Calculated properties

Hf3C2N in C2/m
functional: PET-MAD-S 1.6 (machine-learned potential)
compression modulus: 223 GPa

Au2PbP2 in Cmcm, neutral Au_Pb, relative to the pure elements, supercell of 30 atoms
functional: LDA
remark: doubtful: it includes the strain energy of another functional's geometry
energy of formation: 0.81 eV

platinum(IV) selenide, free-standing 2D crystal
functional: LDA
remark: doubtful: the average over energy may be far from the value at the Fermi level itself, and can even change the other way
electronic DOS in a window of about ±0.4 eV centered on the Fermi energy: 0.013 states/eV per atom

D03 Fe3Ga, (110)-oriented surface, 6.0 Å thick
functional: SevenNet-0 (machine-learned potential)
E_surf: 1.73 J m-2

Li2TaNbO6 in C2
functional: PBE
harmonic mean of the directional hole effective masses: 1.579 m₀

NbW2MoSe8 in Pmm2, neutral Se_W (site 2 of 2), 24-atom supercell
functional: GFN1-xTB (tight binding)
electronic DOS in a window of about ±0.4 eV centered on the Fermi energy: 0.505 states/eV per atom

cubic spinel zinc gallium oxide, neutral V_Ga, 28-atom supercell
functional: WC
total magnetic moment per cell: 3 μ_B
maximum atom-resolved spin moment: 0.457 μ_B

ferroelectric lithium metaniobate, (11-20)-oriented surface, 10.3 Å thick
functional: HSE06@PBE
theoretical band gap Eg: 5.05 eV
observed: bulk LiNbO3 (trigonal, R3c): band gap 4.0 eV